Calculated properties

Crystal  Space group  Functional  Remark  Energy of mixing from Zr3GaN and V3GaN in the Cmcm structure [meV/atom]
ZrV2GaN  Cmcm  vdW-DF-cx  doubtful: it includes the strain energy of another functional's geometry  77.34